Calculated properties

When Au2 Ir1 La4 Rh3 [Cm, No. 8] (uniaxial strain ∥ [100]: +0.75%) is calculated with vdW-DF-cx, the mean density of states in a window of roughly ±0.2 eV centred on EF is 0.694 states/eV per atom.

We ran DFT-PBEsol on RuNi2AlC [P4/mmm] and found that its mean density of states in a window of roughly ±0.2 eV centred on EF is 0.495 states/eV per atom, its shear modulus (VRH average) is 103.5 GPa, its VRH Young's modulus is 271.6 GPa, its single-crystal elastic constant C11 is 395.4 GPa, its single-crystal elastic constant C12 is 169.0 GPa and its single-crystal elastic constant C13 is 128.4 GPa.

We ran DFT (r2SCAN) on Ga1 Ir3 La4 [Pmm2, No. 25] (under 3 GPa) and found that its mean density of states in a window of roughly ±0.2 eV centred on EF is 0.557 states/eV per atom.

We ran DFT-PBEsol on C2 Ca1 Fe2 [I4/mmm, No. 139] and found that its mean density of states in a window of roughly ±0.2 eV centred on EF is 0.547 states/eV per atom.